First-principles data

crystal & symmetry & system & functional & remark & result \\
\hline
garnet-type Na3Li3Cr2F12 & - & at 300 K & r2SCAN+U & - & κL 2.0 W/m-K; lattice thermal conductivity κl in the absence of isotopic disorder 2.1 W/m-K; phonon thermal conductivity κph in grains of size 100 nm 1.8 W/m-K; thermal diffusivity of the lattice 0.67 mm²/s; constant-volume heat capacity 2.94 MJ/(m³ K); heat-capacity-weighted anharmonic phonon linewidth as a percentage of frequency 4.8 \\
trigonal ThSnI6 & #163 & at 300 K & r2SCAN+rVV10 & - & median free path ℓ of the phonons that carry heat 5.4 nm; thermal-conductivity-weighted median phonon group velocity 0.99 km s⁻¹; median relaxation time τ of the heat carriers 6.3 ps \\
In4P6N12S & Cm & holes & r2SCAN + SOC & The undoped crystal's own electrons and holes change the coefficient by 10 μV/K or more up to 10¹⁹ per cm³ at 900 K, and the second set's often at heavier doping and lower temperature too. Those values hang on the gap, and on giving electrons and holes the same relaxation time. r2SCAN usually makes a gap too narrow. HSE06 gives these bands a gap of 1.52 eV & absolute Seebeck coefficient S(T = 300 K) at doping level N = 1e+18 cm⁻³ 625 μV/K; absolute Seebeck coefficient S(T = 300 K) at doping level N = 1e+19 cm⁻³ 427 μV/K; absolute Seebeck coefficient S(T = 300 K) at doping level N = 1e+20 cm⁻³ 236 μV/K; absolute Seebeck coefficient S(T = 300 K) at doping level N = 1e+21 cm⁻³ 78 μV/K \\
rhombohedral Mg4GeSi & #166 & - & DFT (r2SCAN) & - & F_vib(50 K) 40 meV atom⁻¹; F_vib(100 K) 38 meV atom⁻¹; F_vib(200 K) 24 meV atom⁻¹; F_vib(298 K) 1 meV atom⁻¹; F_vib(600 K) -112 meV atom⁻¹; F_vib(1000 K) -320 meV atom⁻¹ \\
hexagonal tripotassium arsenide & #194 & - & r2SCAN and r2SCAN+rVV10 & - & highest longitudinal-optic (LO) polar mode frequency 159 cm⁻¹ \\
ZnGeP2 & P-4m2 & at 600 K & DFT (r2SCAN) & - & cutoff frequency for 50% of the phonon heat transport in 100 nm grains 86 cm⁻¹; cutoff frequency for 90% of the phonon heat transport in 100 nm grains 155 cm⁻¹ \\
MgMnF4 & P21/c & - & r2SCAN+U & - & specific heat cv at 298 K 0.812 kJ/(kg K) \\
monoclinic NaBaScSi2O7 & #11 & hole transport & HSE06 + SOC & - & absolute Seebeck coefficient S(T = 300 K) at doping level N = 1e+18 cm⁻³ 683 μV/K; absolute Seebeck coefficient S(T = 300 K) at doping level N = 1e+19 cm⁻³ 485 μV/K; absolute Seebeck coefficient S(T = 300 K) at doping level N = 1e+20 cm⁻³ 290 μV/K; absolute Seebeck coefficient S(T = 300 K) at doping level N = 1e+21 cm⁻³ 110 μV/K \\
orthorhombic Ge2ON2 & #36 & hole transport & HSE06 + SOC & - & absolute Seebeck coefficient S(T = 600 K) at doping level N = 1e+18 cm⁻³ 751 μV/K; absolute Seebeck coefficient S(T = 600 K) at doping level N = 1e+19 cm⁻³ 553 μV/K; absolute Seebeck coefficient S(T = 600 K) at doping level N = 1e+20 cm⁻³ 357 μV/K; absolute Seebeck coefficient S(T = 600 K) at doping level N = 1e+21 cm⁻³ 177 μV/K \\
rhombohedral CrVMo2O6 & #146 & at 600 K & r2SCAN+U & - & κL 11 W/m-K; lattice thermal conductivity κl in the absence of isotopic disorder 11 W/m-K; phonon thermal conductivity κph in grains of size 100 nm 7.4 W/m-K; thermal diffusivity of the lattice 3.2 mm²/s; constant-volume heat capacity 3.49 MJ/(m³ K); heat-capacity-weighted anharmonic phonon linewidth as a percentage of frequency 1.8 \\
TiO2(B) & C2/m & holes & HSE06 + SOC & The holes are so heavy that they may hop rather than move in bands, which the calculation assumes & absolute Seebeck coefficient S(T = 600 K) at doping level N = 1e+18 cm⁻³ 843 μV/K; absolute Seebeck coefficient S(T = 600 K) at doping level N = 1e+19 cm⁻³ 644 μV/K; absolute Seebeck coefficient S(T = 600 K) at doping level N = 1e+20 cm⁻³ 446 μV/K; absolute Seebeck coefficient S(T = 600 K) at doping level N = 1e+21 cm⁻³ 252 μV/K \\
layered perovskite Na2La2Ti3O10 & - & - & hybrid DFT (HSE06) & - & optical permittivity ε_opt 4.28; optical refractive index 2.07; optical anisotropy Δn 0.117; sub-gap reflectivity R 0.121; electronic contribution to the polarizability 26.3 Å³ per formula unit \\